{"compound": "hafnon (HfSiO4)", "system": "Fe on the Hf site (Fe_Hf), charge 0, spin 3, about C1 symmetry, nucleus: Si with 4 O at 1.59 to 1.67 Å, 3.28 Å from the atom with the most spin", "method": "DD-PBE0 on HSE06 geometries", "remark": "the ground state is unsure; the isotropic part lacks core polarization", "isotropic ²⁹Si hyperfine coupling a [MHz]": 4.53, "axial ²⁹Si hyperfine coupling b (A∥ = a + 2b) [MHz]": -0.32}
{"compound": "free-standing GeO2(110) (α-PbO2-type parent phase, Pbcn, No. 60, thickness of 4 cation layers)", "system": "top and bottom surfaces each with 2 H2O added per 33 Å², Miller indices of the 4.3 × 5.3 × 4.8 Å cell", "method": "r2SCAN+rVV10", "remark": "not checked against measurements", "change from the bulk in the spacing between cation layers 1 and 2 (counted from the surface, mean of both faces) [%]": 0.1, "change from the bulk in the spacing between cation layers 2 and 3 (counted from the surface, mean of both faces) [%]": 0.0}
{"compound": "HO2⁻ oxidation of the Si-Si bond in Si(OH)3-Si(OH)3, a cluster model of silicon, in water", "system": "1 M etchant, 3 extra explicit solvent waters, competing path to the lowest found, oxidation in multiple steps", "method": "LC-ωPBE-D3(BJ)/SMD//B3LYP-D4", "remark": "this method missed its lab check", "Gibbs energy barrier at 25 °C (largest rise from the reactants or any minimum reached first) [kJ/mol]": 48.9}
{"compound": "ZrSi2", "space_group": "Cmcm", "system": "Ru diffusion by exchange with a vacancy, substitutional on the Zr site, bound to V_Zr, lattice parameters c < a < b", "method": "optB86b-vdW on r2SCAN geometries", "remark": "not checked against measurements", "solute-vacancy binding energy (positive if they attract) [eV]": 0.08}